- GeSi2C2Sn (P3m1), In substituting for Si (site 2 of 4), 1 in 12: PBE DOS near E_F (about ±0.4 eV) 0.160 states/eV per atom
- InB2P2As (I-4m2), C substituting for P, 1 in 10: WC DOS near E_F (about ±0.4 eV) 0.127 states/eV per atom
- Cd2As3P (C2): r2SCAN crystal density 5.396 g cm⁻³, average nearest-neighbor distance 2.444 Å, unit-cell parameter a 9.079 Å, b-axis length 8.107 Å, unit cell dimension c 4.655 Å, lattice parameter β (conventional cell) 120.3 deg
- Bi5SbSeTe8 (Cm): PET-OMat-S+D3(BJ) (machine-learned potential) V/N 32.8 Å3/atom
- Al3Co2FeNi2 (I4mm, #107): revPBE DOS near E_F (about ±0.4 eV) 0.549 states/eV per atom, spin polarization ratio near the Fermi energy -19.35 %, largest local magnetic moment (spin contribution) 2.892 μB
- CrTaTe4 (Pmn21, #31), sheet, thickness of 2 layers: r2SCAN+rVV10 DOS near E_F (about ±0.2 eV) 0.189 states/eV per atom, spin polarization ratio near the Fermi energy -31.74 %, largest local magnetic moment (spin contribution) 3.100 μB
- MgO (R-3m, #166), phosphorus on the oxygen site (PO), biaxial ε_∥ = -2.4% on (111), doping level 1/16: PBE substitution energy E_sub 10.24 eV
- BN, silicon on the boron site (SiB) in a sheet, dopant: Si, 11.1%: r2SCAN total spin magnetic moment of the cell 1 μB, largest local magnetic moment (spin contribution) 0.098 μB
- MgZnSn4O10 (Amm2), In substituting for Sn (site 1 of 2), 1 in 12: PBE (remark: doubtful) substitution energy E_sub 1.88 eV
- ordered InSe0.5S0.5 (Pmn21, #31): AM05 calculated smallest valence-to-conduction band gap at the same k-point 1.314 eV
- Sb2Se3 (Pnma, #62), sheet, thickness of 2 layers: rSCAN E_vac − E_CBM 4.22 eV [experiment: Sb2Se3 (Pnma): electron affinity = 4.15 eV]
- GaN4ScY2(010) surface (Cm, #8), 4.9 Å slab: PBEsol vacuum work function 3.78 eV